Simulation summary

compound; system; theory; remark; result
Pca21-phase Hf0.5Zr0.5O2 doped with 3.12% Ga and 3.12% Sc (cation-site basis) and containing 1.56% compensating O vacancies (O-site basis); 0 GPa, one Hf15Zr15GaScO63 quasirandom supercell, spatially uniform +P to −P switching, tetragonal pathway; GGA-PBEsol; not checked against measurements; "switching barrier 49.3 meV per formula unit; energy of the reversed state relative to the start, with the dopants left in place 29.3 meV per formula unit; spontaneous polarization (half the charge switched along c) 48.9 μC/cm²"
polar orthorhombic (Pca21) ZrO2 with V on 12.5% of the cation sites and compensating vacancies on 3.12% of the cation sites; stress-free, one quasi-random Zr27V4O64 cell, lowest unconstrained path found for polarization reversal in 32 formula units; GGA-PBEsol; not checked against measurements; switching barrier 29.6 meV per formula unit
wurtzite Al0.75Sc0.25N with Ga on 8.33% of the cation sites; (0001) film at -2% biaxial strain, one quasi-random Al32Sc12Ga4N48 cell, lowest unconstrained path found for polarization reversal in 48 formula units; r2SCAN+rVV10; not checked against measurements; switching barrier 87.0 meV per formula unit
wurtzite AlN with Zr on 18.8% of the cation sites and compensating vacancies on 6.25% of the cation sites; stress-free, one quasi-random Al36Zr9N48 cell, uniform polarization reversal through the layered hexagonal structure; GGA-PBEsol; not checked against measurements; "switching barrier 77.9 meV per formula unit; energy of the reversed state relative to the start, with the dopants left in place 6.4 meV per formula unit; spontaneous polarization (half the charge switched along c) 107.0 μC/cm²"
lanthanum-doped wurtzite AlN (8.33% of cation sites); 0 GPa, one Al44La4N48 quasirandom supercell, lowest of the unconstrained ferroelectric switching paths found, 48 formula units; GGA-PBEsol; not checked against measurements; switching barrier 58.1 meV per formula unit
scandium-doped wurtzite AlN (50% of cation sites); (0001)-oriented film at +1% biaxial strain, single Al24Sc24N48 special quasirandom structure, lowest unconstrained polarization-switching path found for 48 formula units; r2SCAN+rVV10; not checked against measurements; switching barrier 25.6 meV per formula unit
Pca21-phase Hf0.5Zr0.5O2 doped with 3.12% Al and 3.12% Y (cation-site basis) and containing 1.56% compensating O vacancies (O-site basis); 0 GPa, one Hf15Zr15AlYO63 quasirandom supercell, lowest of the unconstrained ferroelectric switching paths found, 32 formula units; r²SCAN; not checked against measurements; switching barrier 29.0 meV per formula unit
boron-doped wurtzite GaN (16.7% of cation sites); (0001)-oriented film at +2% biaxial strain, single Ga40B8N48 special quasirandom structure, lowest unconstrained polarization-switching path found for 48 formula units; r2SCAN+rVV10; not checked against measurements; switching barrier 104.2 meV per formula unit
magnesium-doped wurtzite ZnO (33.3% of cation sites); (0001)-oriented film at -1% biaxial strain, single Zn32Mg16O48 special quasirandom structure, lowest unconstrained polarization-switching path found for 48 formula units; HSE06 on r2SCAN+rVV10 geometries; not checked against measurements; switching barrier 54.8 meV per formula unit
polar orthorhombic Hf0.5Zr0.5O2 (space group 29) with cation-site Mg at 3.12% and compensating O vacancies on 1.56% of the O sublattice; (111)-oriented film at -3% biaxial strain, single Zr16Hf15MgO63 special quasirandom structure, lowest unconstrained polarization-switching path found for 32 formula units; r2SCAN+rVV10; "not checked against measurements; the path passes a structure below both polar states"; switching barrier 20.5 meV per formula unit
polar orthorhombic (Pca21) ZrO2 with Al on 3.12% of the cation sites, Gd on 3.12% of the cation sites and compensating vacancies on 1.56% of the O sites; stress-free, one quasi-random Zr30AlGdO63 cell, uniform polarization reversal with oxygen crossing the cation planes, through Pbcm; r²SCAN; not checked against measurements; "switching barrier 128.9 meV per formula unit; energy of the reversed state relative to the start, with the dopants left in place -0.4 meV per formula unit; spontaneous polarization (half the charge switched along c) 71.4 μC/cm²"
polar orthorhombic HfO2 (space group 29) with cation-site Ba at 3.12% and compensating O vacancies on 1.56% of the O sublattice; (111)-oriented film at -1% epitaxial strain, biaxial, one Hf31BaO63 special quasirandom structure, uniform switching through the Pbcm phase, oxygen ions passing through the cation planes; GGA-PBEsol; not checked against measurements; "switching barrier 151.2 meV per formula unit; energy of the reversed state relative to the start, with the dopants left in place -2.3 meV per formula unit; spontaneous polarization (half the charge switched along c) 63.7 μC/cm²"
polar orthorhombic ZrO2 (space group 29) with cation-site Al at 6.25% and compensating O vacancies on 1.56% of the O sublattice; (001)-oriented film at -1% epitaxial strain, biaxial, one Zr30Al2O63 special quasirandom structure, uniform switching through the Pbcm phase, oxygen ions passing through the cation planes; r2SCAN+rVV10; not checked against measurements; "switching barrier 121.2 meV per formula unit; energy of the reversed state relative to the start, with the dopants left in place 17.0 meV per formula unit; spontaneous polarization (half the charge switched along c) 72.1 μC/cm²"
polar orthorhombic Hf0.5Zr0.5O2 (space group 29) with cation-site Ga at 6.25% and compensating O vacancies on 1.56% of the O sublattice; biaxially strained (0%) (111) film, single Hf15Zr15Ga2O63 SQS, coherent polarization reversal through the tetragonal structure; HSE06 on r2SCAN+rVV10 geometries; "not checked against measurements; the tetragonal structure is distorted"; switching barrier 39.7 meV per formula unit
wurtzite polymorph of ZnO missing 4.17% of its lattice oxygen with the resulting vacancies uncompensated; Zn48O46 cell at zero stress, uniform ferroelectric switching through the h-BN-like structure; HSE06 on r2SCAN+rVV10 geometries; not checked against measurements; switching barrier 137.9 meV per formula unit
polar orthorhombic (Pca21) Hf0.5Zr0.5O2 with Al on 6.25% of the cation sites and Ta on 6.25% of the cation sites; stress-free, one quasi-random Hf14Zr14Al2Ta2O64 cell, uniform polarization reversal with oxygen crossing the cation planes, through Pbcm; r²SCAN; not checked against measurements; "switching barrier 158.0 meV per formula unit; energy of the reversed state relative to the start, with the dopants left in place 2.5 meV per formula unit; spontaneous polarization (half the charge switched along c) 76.8 μC/cm²"